{"compound": "wurtzite AlN", "system": "Ca_Al defect, charge +1, spin 1, about Cs symmetry, nucleus: Ca with 5 N at 2.16 to 2.85 Å, part of the defect, 2.23 Å from the atom with the most spin", "method": "r²SCAN on HSE06 geometries", "Voronoi atomic spin population ρ [electrons]": 0.097}
{"compound": "gaseous PdF(hfac)", "system": "name: fluoro(hexafluoroacetylacetonato)palladium", "method": "G0W0@ωB97X-D3(BJ)//ωB97X-D3(BJ)", "remark": "not checked against measurements", "binding energy of occupied level 7, counted from the highest, with levels of like energy grouped [eV]": 13.1, "binding energy of occupied level 8, counted from the highest, with levels of like energy grouped [eV]": 13.9, "binding energy of occupied level 9, counted from the highest, with levels of like energy grouped [eV]": 14.7, "binding energy of occupied level 10, counted from the highest, with levels of like energy grouped [eV]": 15.5, "binding energy of occupied level 11, counted from the highest, with levels of like energy grouped [eV]": 15.9, "binding energy of occupied level 12, counted from the highest, with levels of like energy grouped [eV]": 16.0}
{"compound": "Ni(acac)* → Ni* + acac* on a NiSi(111) slab with an Ni/Si-terminated surface", "system": "acac: acetylacetonate", "method": "optB88-vdW//rev-vdW-DF2", "remark": "the same calculation in rev-vdW-DF2 missed its lab check; no saddle was found on the path", "top of the proposed energy profile, referenced to the adsorbed reactant [eV]": 0.12}
{"compound": "amorphous Ga-Zn oxide (Ga:Zn = 2:1)", "system": "Ga atom (neighbours O at 1.86, 1.87 and 1.98 Å; H at 1.54 Å; nearest metal Ga at 2.83 Å; 1.54 Å from the defect) at interstitial H (charge -1; as H on metal; nearest metals Ga at 1.5 Å, Ga at 3.3 Å, Zn at 3.3 Å, Ga at 3.3 Å and Ga at 3.4 Å)", "method": "LAK ΔSCF on r²SCAN geometries", "remark": "not checked against measurements; a learned potential made the glass; usually not the lowest form at this charge; includes a lasting rearrangement of the glass; without the cell's charged background, about 0.2 eV higher per unit of positive charge", "ΔBE(Ga 2p) relative to the Ga mean in the defect-free film [eV]": 0.02}
{"compound": "cubic diamond (C)", "system": "Pd_C defect, charge 0, spin 1, about C3v symmetry, nucleus: C with 3 C at 1.50 to 1.51 Å and 1 Pd at 1.85 Å, 1.85 Å from the atom with the most spin", "method": "hybrid DFT (HSE06)", "¹³C hyperfine A-tensor eigenvalue closest to zero [MHz]": -4.42, "intermediate-magnitude principal value of the ¹³C hyperfine tensor [MHz]": -4.42, "¹³C hyperfine tensor eigenvalue with the largest absolute value [MHz]": -10.4, "core-polarization correction to the ¹³C Fermi-contact hyperfine coupling [MHz]": 2.47}
{"compound": "Si(001)-(2×1) with SB steps having rebonded edges and H passivation away from the reaction site", "system": "reaction SiH2Br2(g) → SiH2Br* + Br* (dissociative adsorption) at two neighbouring rebonded atoms at a step's foot (bare Si and bare Si), 4.73 nm² cell", "method": "rev-vdW-DF2//r²SCAN+rVV10", "remark": "r2SCAN+rVV10 missed its lab check on barriers; a lower path may exist", "Ea (relative to the adsorbed state) [eV]": 0.03, "ETS − E(separated reactants) [eV]": -0.59, "reverse activation barrier Ea(rev) [eV]": 2.13, "effective energy barrier (largest climb from any state to any later state on the path) [eV]": 0.03}
{"compound": "As vacancy near the pseudomorphic In0.5Al0.5As/In0.5Ga0.5As(001) interface", "system": "9.5 Å into the In0.5Ga0.5As from interface 2, at a site bonded to 2 Ga + 2 In", "method": "HISS", "remark": "one site in one model; not converged with the cell's size; the same calculation in HSE06 missed its lab check", "effective electron correlation energy, U_eff, of the defect in charge state 0 [eV]": -0.04, "effective electron correlation energy, U_eff, of the defect in charge state -1 [eV]": 0.47}
{"compound": "wurtzite GaN", "space_group": "P63mc", "system": "Mn on Ga's site next to a vacancy of Ga, charge +2, spin 5/2, about Cs symmetry, nucleus: Ga with 4 N at 1.92 to 2.00 Å, 3.17 Å from the atom with the most spin, mean of 2 alike", "method": "r²SCAN on HSE06 geometries", "remark": "a state with opposed spins is lower; the ground state is unsure", "⁶⁹Ga quadrupole coupling constant [MHz]": 26.6, "Voronoi atomic spin population ρ [electrons]": 0.011}
{"compound": "Si (Fd-3m) substitutionally doped with 1.5×10²¹ cm⁻³ V (3.12 at.%)", "system": "periodic array of neutral dopants, at the undoped r2SCAN lattice, no spin-orbit coupling", "method": "LAK on r²SCAN geometries", "remark": "not checked against measurements; its carriers are neither clearly free nor bound", "shift of the conduction band minimum on doping, referenced to the host atomic cores [eV]": 0.089, "conduction-band-edge spectral weight after doping [%]": 60, "V contribution to the conduction band minimum [%]": 22, "minority-minus-majority spin splitting of the conduction band minimum (CBM) [eV]": -0.033}
{"compound": "near-interface N_O plus H in an a-Al2O3/a-InGaZn4O7 stack", "system": "0.3 Å into the amorphous Al2O3 from interface 1", "method": "HISS", "remark": "one site in one model; a metastable level in HSE06; includes a wider rearrangement of the stack; an unsure charge correction; the same calculation in HSE06 missed its lab check", "(+6/+5) charge transition level above the VBM of amorphous InGaZn4O7 [eV]": 1.44, "(+5/+4) charge transition level above the VBM of amorphous InGaZn4O7 [eV]": 1.18, "(+4/+3) charge transition level above the VBM of amorphous InGaZn4O7 [eV]": 1.13}
{"compound": "the reaction SiH2I2* → SiH2I* + I* on Si-terminated tetragonal MoSi2(112) precovered with 6.5 Br per nm²", "system": "1.24 nm² cell", "method": "harmonic transition-state theory on optB88-vdW//rev-vdW-DF2", "remark": "the same calculation in rev-vdW-DF2 missed its lab check on clean surfaces' barriers; the layer has a lower arrangement that the search missed; the barrier may be too high, as the path starts above the reactants' lowest state; the surface itself rearranges; the layer rearranges into a higher form than its reference, and a lower one may exist", "decadic logarithm of the reactive sticking coefficient at 300 °C in the absence of blocking by the layer": -19.0}
{"compound": "the reaction HCl* → Cl* + H* on Si-terminated PtSi(011) (axes b < a < c) precovered with 7.6 Pt per nm²", "system": "1.58 nm² cell", "method": "harmonic transition-state theory on RPBE//rev-vdW-DF2", "remark": "the surface itself rearranges; the layer rearranges into a lower form than its reference; the layer has a lower arrangement that the search missed; the saddle has no imaginary mode on a rigid slab", "log10 of the backward rate constant in site⁻¹ s⁻¹ at 300 °C and unit coverages": -1.7}